Within r2SCAN on r2SCAN+rVV10 geometries, a surface Ru atom (bonded to 6 Al and 4 Ru, and to C and Pt of the adsorbate; 0.2 Å above the adsorbate-free surface's top heavy atom) beside reacted Pt(MeCp)Me3 (split into C8H12Pt (on Al and Ru), CH3 (on Al and Ru) and H (on Ru)) on RuAl(110) (clean surface) (coverage 1.00 per nm²) (remark: other products may be lower) is found to have a Bader charge of Ru (ground state) of -1.37 e and a Bader charge of Ru (with the core hole, counting its charge) of -1.28 e.
Within r2SCAN on r2SCAN+rVV10 geometries, a surface Ru atom (bonded to 9 Ru, and to N and Mo of the adsorbate; 0.2 Å above the adsorbate-free surface's top heavy atom; one of 3 alike) beside intact adsorbed Mo(NMe2)4 on adsorbate-free Ru (0001) facet (coverage 0.99 per nm²) is found to have a Bader charge of Ru (ground state) of 0.04 e, a Bader charge of Ru (with the core hole, counting its charge) of -0.24 e and a range of the initial-state Ru 3d5/2 shifts over the like atoms (highest less lowest) of 0.06 eV.